Calculated properties

Calculations on PtAu (space group Pm-3m, no. 221) with WC yield an average volume per atom of 16.2 Å³/atom.
With r2SCAN, we obtain for TiSiGe (space group P2/c, no. 13) an electronic density of states near the Fermi level (within about 0.4 eV) of 0.349 states/eV per atom.
With EAM (force field), we obtain for CoPt<sub>4</sub>Ni<sub>8</sub> (space group C2/m, no. 12) a shear modulus (VRH average) of 61.63 GPa, an isotropic Young's modulus in the Voigt–Reuss–Hill (VRH) scheme of 168.0 GPa, a ν<sub>H</sub> of 0.363, a polycrystalline longitudinal sound velocity of 4.492 km s⁻¹, a transverse wave speed c<sub>T</sub> in a polycrystalline solid of 2.082 km s⁻¹ and an elastic-constant Debye temperature T<sub>D</sub> of 307.0 K.
With PBEsol, we obtain for Pt<sub>2</sub>GaS<sub>3</sub> (space group Cm, no. 8) an average volume per atom of 18.8 Å³/atom.
Calculations on CrZrN<sub>2</sub> (space group C2/m, no. 12) (spins up-up-down) with PBEsol yield an electronic density of states near the Fermi level (within about 0.4 eV) of 0.473 states/eV per atom, a spin polarization around the Fermi energy of 1.82 %, a maximum atom-resolved spin moment of 2.153 μB and a relative energy (ferromagnetic start = 0) of 119.1 meV per Cr atom.
Calculations on CrFe<sub>5</sub>Pd<sub>2</sub> (space group I4/mmm, no. 139) (on the lattice of CrFe5Cu2) with rVV10 (remark: doubtful) yield an electronic density of states near the Fermi level (within about 0.2 eV) of 0.857 states/eV per atom, a spin polarization around the Fermi energy of -7.13 %, a maximum atom-resolved spin moment of 1.882 μB, a spin-orbit-induced magnetic anisotropy energy (positive for an easy axis) of 0.067 meV atom⁻¹, a K<sub>MCA</sub> (> 0 for an easy axis) of 0.933 MJ/m³ and an atomic orbital magnetic moment (most magnetic element) of 0.046 μB.
With rev-vdW-DF2, we obtain for Sn2PtS3Se3 (space group P3m1) (-0.8% biaxial strain in the (0001) plane) an average volume per atom of 22.8 Å³/atom.
Calculations on ScICl (space group P-1, no. 2) with r2SCAN+D3(BJ) (remark: doubtful: it includes the strain energy of another functional's geometry) yield a total-energy difference E − E(ordered C2/m) of -0.152 meV atom⁻¹.
With PBEsol, we obtain for TiGe (space group P6<sub>3</sub>/mmc, no. 194) an average volume per atom of 20.9 Å³/atom.
Calculations on Rb<sub>3</sub>CrO<sub>4</sub> (space group I-42m, no. 121) (on the lattice of K3CrO4) with HSE06 yield a net magnetization of 0.12 μB/atom.
Calculations on Fe<sub>2</sub>Pt<sub>5</sub>Ni<sub>3</sub> (space group C2/m, no. 12) (+2% uniaxial strain along [010]) with r2SCAN yield an electronic density of states near the Fermi level (within about 0.2 eV) of 0.745 states/eV per atom, a spin polarization around the Fermi energy of -55.00 % and a maximum atom-resolved spin moment of 3.254 μB.
Calculations on RbSeO<sub>4</sub> (space group P-1, no. 2) (on the lattice of KSeO4) with HSE06 yield a theoretical band gap of 5.53 eV.
Calculations on As<sub>10</sub>Te<sub>3</sub> (space group R-3m, no. 166) (at 1.5 GPa) with rev-vdW-DF2 yield an electronic density of states near the Fermi level (within about 0.4 eV) of 0.203 states/eV per atom.
With PET-OMat-S (machine-learned potential), we obtain for Mg4RhPd2Ag (space group R-3m) (+2% biaxial strain in the (0001) plane) an average volume per atom of 16.9 Å³/atom.
Calculations on ZnSc2SnO6 (space group R3) with MS-B86bl yield a m<sub>e</sub>* of 0.45 m₀.
Calculations on HgIn2S4 (space group I-4) with SevenNet-0+D3(BJ) (machine-learned potential) yield a shear modulus (VRH average) of 12.69 GPa, an isotropic Young's modulus in the Voigt–Reuss–Hill (VRH) scheme of 33.66 GPa, a C<sub>11</sub> of 38.82 GPa, a C<sub>12</sub> of 27.81 GPa, a C<sub>13</sub> of 28.17 GPa and a C<sub>33</sub> of 45.78 GPa.
With PET-OMat-S (machine-learned potential), we obtain for Mo2CoNiSi2 (space group F-43m) a bulk modulus K of 177 GPa.
Calculations on AsSe<sub>2</sub> (space group C2/m, no. 12) with HSE06+D3(BJ) yield a theoretical minimum direct band gap of 1.621 eV.
With PBEsol, we obtain for ZnSe (space group P63mc) (-2.4% uniaxial strain along [11-20]) (remark: doubtful) an average high-frequency dielectric constant of 7.404 and an orientationally averaged refractive index in the long-wavelength limit of 2.721. Experimentally, unstrained ZnSe (cubic, F-43m) has a refractive index of 2.6 (single crystal, at 633 nm). Experimentally, unstrained ZnSe (phase not stated) has an electronic permittivity of 5.9 (optical dielectric constant).
With r2SCAN, we obtain for Li<sub>2</sub>BaPH (space group Cmcm, no. 63) a heat of formation of -0.89 eV atom⁻¹.
With WC, we obtain for LiAgTlAlS4 (space group I-4) (remark: doubtful) a reciprocal of the direction-averaged inverse hole effective mass of 1.404 m₀.
With SevenNet-0 (machine-learned potential), we obtain for Ir<sub>2</sub>Sb<sub>5</sub>O<sub>12</sub> (space group C2/m, no. 12) a lowest Γ-point phonon frequency excluding acoustic modes (imaginary reported as negative) of 36.32 cm⁻¹.
Calculations on Sr4SiGe3 (space group Cm) with SevenNet-l3i5 (machine-learned potential) yield a heat of formation of -0.59 eV atom⁻¹.
With rVV10+SOC, we obtain for NaUO<sub>4</sub> (space group R-3m, no. 166) (+1.2% biaxial strain in the (0001) plane) an electronic density of states near the Fermi level (within about 0.2 eV) of 0.306 states/eV per atom, an E<sub>strained</sub> − E<sub>unstrained</sub> of 3.388 meV atom⁻¹ and an average of the two in-plane principal stresses (tension taken as positive) of 3.258 GPa.